Q: What does N12-SX give for the (010) surface of Sc4S5Se (C2/m) (3.7 Å film)?
A: The computed minimum direct band gap is 2.692 eV.

Q: What does r2SCAN+D3(BJ)-ATM give for the (010) Ba2SrWO6 surface (C2/m, #12) (12.0 Å thin film)?
A: The computed minimum direct band gap is 3.194 eV.